compound, system, functional, remark, A(¹¹⁹Sn) principal value (smallest in magnitude) [MHz], intermediate-magnitude principal component of the tin-119 hyperfine interaction [MHz], largest-magnitude ¹¹⁹Sn A-tensor principal component [MHz]
tetragonal rutile SnO2, "Ca_{Sn}, charge +1, spin 3/2, about Cs symmetry, nucleus: Sn with 6 O at 1.98 to 2.13 Å, 2.13 Å from the atom with the most spin", HSE, the ground state is unsure; the isotropic part lacks core polarization, 38.5, 40.2, 43.5